{"formula": "Ag3Cu4", "sg": "No. 1", "case": "neutral silver monovacancy (next to 5 Ag and 7 Cu), 35-atom supercell, Cu-rich conditions", "xc": "MACE-MPA-0 (machine-learned potential)", "defect formation energy [eV]": 1.1}
{"formula": "MgScAu4Zn2", "sg": "No. 166", "case": "neutral magnesium-on-zinc antisite defect, 32 atoms per supercell, pure elements as reference", "xc": "r2SCAN", "defect formation energy [eV]": -0.6}
{"formula": "InGa6As7", "sg": "No. 119", "case": "neutral arsenic monovacancy (site 2 of 4), 28 atoms per supercell, pure elements as reference", "xc": "AM05", "remark": "doubtful: it includes the strain energy of another functional's geometry", "defect formation energy [eV]": 2.9}
{"formula": "Ga6PSb5", "sg": "No. 6", "case": "neutral antimony monovacancy (site 1 of 5), 24 atoms per supercell, pure elements as reference", "xc": "LDA", "remark": "doubtful: it includes the strain energy of another functional's geometry", "defect formation energy [eV]": 3.0}
{"formula": "ordered In0.5Al0.5Sb", "sg": "No. 160", "case": "neutral antimony monovacancy (next to 1 Al and 3 In), 32 atoms per supercell, pure elements as reference", "xc": "PBEsol", "remark": "doubtful", "defect formation energy [eV]": 2.2}
{"formula": "TaMo2S6", "case": "neutral Mo vacancy (site 1 of 2) in a sheet, 27-atom cell, from the pure elements", "xc": "PBEsol", "defect formation energy [eV]": 6.7}
{"formula": "Cu2Si", "sg": "No. 189", "case": "neutral silicon monovacancy (site 2 of 2), 27-atom supercell, Si-rich conditions", "xc": "r2SCAN", "defect formation energy [eV]": -0.4}
{"formula": "Sc2ZrPd3", "sg": "No. 123", "case": "neutral boron at an interstitial site, 24 atoms per supercell, pure elements as reference", "xc": "r2SCAN+D3(BJ)", "remark": "doubtful: it includes the strain energy of another functional's geometry", "defect formation energy [eV]": -0.7}
{"formula": "MgCd3Zn2O6", "sg": "No. 8", "case": "neutral hydrogen at an interstitial site, 24 atoms per supercell, pure elements as reference", "xc": "PBEsol+D3(BJ)", "remark": "doubtful: it includes the strain energy of another functional's geometry", "defect formation energy [eV]": -0.1}
{"formula": "Cs5CuO2Te", "sg": "No. 123", "case": "neutral oxygen monovacancy, 36 atoms per supercell, pure elements as reference", "xc": "PBEsol", "defect formation energy [eV]": 4.4}
{"formula": "VMo4Ge3", "sg": "C2/c", "case": "neutral Mo-on-V antisite, 32-atom cell, from the pure elements", "xc": "BEEF-vdW", "remark": "doubtful: it includes the strain energy of another functional's geometry", "defect formation energy [eV]": 0.5}
{"formula": "PdNi3Ga3Al", "sg": "No. 146", "case": "neutral gallium-on-palladium antisite defect, 32 atoms per supercell, pure elements as reference", "xc": "PBEsol", "defect formation energy [eV]": 1.4}
{"formula": "TiNbV", "sg": "No. 129", "case": "neutral niobium monovacancy, 24 atoms per supercell, pure elements as reference", "xc": "HSE06", "remark": "doubtful: it includes the strain energy of another functional's geometry", "defect formation energy [eV]": 2.4}
{"formula": "Zn5SSe3Te", "sg": "No. 8", "case": "neutral fluorine at an interstitial site, 30 atoms per supercell, pure elements as reference", "xc": "PBEsol", "defect formation energy [eV]": -2.1}
{"formula": "ScPd6Sb", "sg": "No. 123", "case": "neutral oxygen at an interstitial site, 32 atoms per supercell, pure elements as reference", "xc": "SevenNet-l3i5 (machine-learned potential)", "defect formation energy [eV]": -0.3}
{"formula": "Hf2Se3Te", "sg": "Cm", "case": "neutral Hf vacancy (next to 6 Se), 36-atom cell, from the pure elements", "xc": "rVV10", "defect formation energy [eV]": 5.5}